trigonal Sb₂Te₃ (antimony telluride) (space group P3̄m1, #164), 2D form, 3 layers
functional: r2SCAN+D4
ionization energy: 4.78 eV

tetragonal BeZnTe₂ (space group I4̄2d, #122), (110)-oriented surface, 8.3 Å film
functional: HSE06
ionization energy: 5.80 eV

cubic NaPbIrH₆ (space group F4̄3m, #216), (110)-oriented surface, 10.4 Å film
functional: SCAN
ionization energy: 5.09 eV

FrCuAs (space group C2/m), (010) surface, 6.2 Å film
functional: r2SCAN+D3(BJ)-ATM+SOC
ionization energy: 3.08 eV

monoclinic NaGaAs (space group C2/m, #12), (001)-oriented surface, 14.2 Å film
functional: vdW-DF-C09
ionization energy: 2.70 eV

tetragonal ordered In₀.₇₅Ga₀.₂₅P (space group I4̄2m, #121), (100)-oriented surface, 5.8 Å film
functional: r2SCAN+D3(BJ)-ATM
ionization energy: 5.39 eV

SiGe (space group C2), (100) surface, 12.3 Å film, hydrogen-capped
functional: TPSS
ionization energy: 4.78 eV

rhombohedral ZnSiO₃ (zinc metasilicate) (space group R3m, #160), (112̄0)-oriented surface, 6.3 Å film
functional: PBEsol
ionization energy: 6.50 eV

tetragonal GaP (gallium phosphide) (space group P4₂/mnm, #136), (001)-oriented surface, 5.8 Å film
functional: HSE06
ionization energy: 5.73 eV
expt.: GaP (F-43m): ionisation energy 6 eV (approximate)

ScZrTaO6 (space group P42nm), (100) surface, 9.6 Å film
functional: r2SCAN+D3(BJ)
ionization energy: 8.02 eV

BaMg2Bi2 (space group I4/mmm), (101) surface, 17.6 Å film
functional: AM05
ionization energy: 4.05 eV

Pb2GeBr6 (space group P-31m), sheet, 2 layers
functional: SG4
ionization energy: 6.36 eV

rhombohedral Y₂PtTe (space group R3̄m, #166), (112̄0)-oriented surface, 6.1 Å film
functional: r2SCAN
ionization energy: 3.26 eV

perovskite strontium hafnium sulfide, (100)-oriented surface, 10.6 Å film
functional: vdW-DF3-opt1
ionization energy: 6.19 eV

rhombohedral YZnAsO (space group R3̄m, #166), (112̄0)-oriented surface, 5.9 Å film
functional: PBEsol
ionization energy: 4.28 eV

rhombohedral FrCrSe₂ (space group R3m, #160), (112̄0)-oriented surface, 7.7 Å film
functional: rMGGAC
remark: doubtful
ionization energy: 2.72 eV

orthorhombic YMoN₃ (space group Ama2, #40), (100)-oriented surface, 11.2 Å film
functional: PBEsol
ionization energy: 4.53 eV

trigonal ordered In₀.₅Al₀.₅Sb₀.₅As₀.₅ (space group P3m1, #156), (112̄0)-oriented surface, 13.0 Å film
functional: r2SCAN
ionization energy: 5.14 eV

ordered W₀.₅Mo₀.₅S₀.₅Se₁.₅, 2D form
functional: HSE06+SOC
remark: doubtful
ionization energy: 5.80 eV

monoclinic UPb₂TeO₈ (space group P2₁/c, #14), (001)-oriented surface, 7.9 Å film
functional: PBEsol
ionization energy: 5.96 eV

monoclinic La₂CrO₆ (space group C2/c, #15), (001)-oriented surface, 4.0 Å film
functional: r2SCAN+rVV10
ionization energy: 5.55 eV

BaPdO3 (space group P63mc), (11-20) surface, 11.3 Å film
functional: r2SCAN
ionization energy: 4.96 eV

MgBi₂Te₄, 2D form
functional: HSE06
ionization energy: 5.52 eV

NaLuSe2 (space group R-3m), (11-20) surface, 8.0 Å film
functional: LDA
ionization energy: 5.24 eV

trigonal ordered PbSn₂S₁.₅Se₁.₅ (space group P3̄m1, #164), (101̄0)-oriented surface, 7.2 Å film
functional: LDA
ionization energy: 5.05 eV

rhombohedral ordered Rb₀.₈K₀.₂H (space group R3̄m, #166), (112̄0)-oriented surface, 6.2 Å film
functional: HISS
ionization energy: 4.06 eV

Be2ZnSe3 (space group Cc), (010) surface, 5.6 Å film
functional: PBEsol
ionization energy: 5.87 eV

rhombohedral Mg₃V₂O₈ (magnesium orthovanadate) (space group R3̄m, #166), (0001)-oriented surface, 13.7 Å film
functional: r2SCAN
ionization energy: 7.16 eV

orthorhombic Al₂NP (space group Pmc2₁, #26), (110)-oriented surface, 9.0 Å film
functional: r2SCAN+D3(BJ)-ATM
ionization energy: 5.51 eV

rhombohedral HgGa₄As₄S (space group R3m, #160), (112̄0)-oriented surface, 4.0 Å film
functional: HSEsol
remark: doubtful: the cells may differ in a second way, such as a distortion that only some of them made, so their differences needn't come from the stated change
ionization energy: 5.88 eV

trigonal InGeTe₃ (space group P3̄1m, #162), 2D form, 2 layers
functional: r2SCAN+D3(BJ)
ionization energy: 5.47 eV

rhombohedral CaMgSbI (space group R3̄m, #166), 2D form, 1 layer
functional: HSE06+D3
ionization energy: 5.58 eV